| crystal | symmetry | system | method | remark | result |
|---|---|---|---|---|---|
| ordered NiTe$_{0.25}$S$_{0.75}$ | Pm | -0.75% uniaxial strain parallel to [100] | r2SCAN+rVV10 | - | maximum first-shell bond length around tellurium 2.602 Å; ⟨ε$_⊥$⟩ 0.194 % |
| WAlO4 | Cmmm | -4.5% uniaxial strain along [001] | rMS-RPBEl | - | calculated E$_{gap}$ 0.00 eV |
| NaCuC2 | P4/mmm | - | DFT-PBEsol | - | average volume per atom 17.0 Å^3/atom |
| MoNiAl$_2$ | P4/mmm | - | HISS | doubtful: differences from other cells or methods may come from unequal k-meshes, smearings or other settings | elastic modulus C$_{44}$ 111.5 GPa |
| MnGaSn | I4mm | on the lattice of MnAlSn | DFT-HSE06 | without LO-TO splitting | highest-frequency Γ mode without LO–TO splitting 269 cm⁻¹ |
| Mg$_2$NiAl$_3$ | P6$_3$/mmc | - | PET-OMat-S (machine-learned potential) | - | frequency of the lowest Γ-point optical mode (negative values denote imaginary frequencies) 110.8 cm⁻¹ |
| Sc$_3$RuAl$_3$Sn$_2$ | P-62m | - | OFR2 | - | calculated E$_{gap}$ 0.00 eV |
| wolframite-type gallium niobate | - | - | DFT (LDA) | without LO-TO splitting | highest-frequency Γ mode without LO–TO splitting 831 cm⁻¹ |
| ordered Hf$_{0.75}$Ti$_{0.25}$C | Pm-3m | - | DFT-r2SCAN | - | heat of formation -1.07 eV atom⁻¹ |
| MoVRuC | P-3m1 | - | optB86b-vdW | - | heat of formation -0.21 eV atom⁻¹ |
| Li$_2$YAlO$_4$ | I-42m | lattice parameters set to Li$_2$LaAlO$_4$ values | DFT (LDA) | - | calculated E$_{gap}$ 4.61 eV |
| Ba2Mn4Pb3Ge | Amm2 | - | MACE-MPA-0 (machine-learned potential) | not the ground state | arithmetic mean of the Voigt and Reuss shear moduli 20.16 GPa; Hill Young's modulus E$_H$ 51.95 GPa; highest Gamma-point phonon wavenumber of the calculated cell 207.8 cm⁻¹; VRH Poisson's ratio 0.289; speed of sound (longitudinal, polycrystalline) 3.009 km s⁻¹; polycrystalline transverse sound velocity 1.640 km s⁻¹ |